Computed values

ordered PtGe<sub>1.5</sub>Si<sub>0.5</sub> [Aem2] by r²SCAN → density 10.33 g/cm³, mean distance to the nearest neighbour 2.545 Å, lattice constant a 5.924 Å, lattice constant b 11.65 Å, lattice constant c 5.929 Å, mean distance from the Pt site to its 9 nearest neighbours 2.635 Å
cubic hafnium oxide [Fm-3m] by GGA-PBEsol → density 10.90 g/cm³, mean distance to the nearest neighbour 2.184 Å, lattice constant a 5.044 Å, mean distance from the Hf site to its 8 nearest neighbours 2.184 Å [expt.: density 10.43 g/cm³ (cubic), a = 5.12 Å (fluorite)]